compound	symmetry	system	method	total magnetic moment per atom [μB/atom]
monoclinic Hf2VS4Se2	C2/m, #12	isolated sheet, thickness of 2 layers	HSEsol	0.1
hexagonal Co3Ni2Ag	P-6m2, #187	(11-20) face, 6.4-Å-thick slab	DFT-r2SCAN	1.2
orthorhombic CrAsTe	Pca21, #29	(100) face, 12.6-Å-thick slab	SCAN+rVV10	1.0
orthorhombic Co4SiGe	Pmn21, #31	-	DFT-r2SCAN	0.5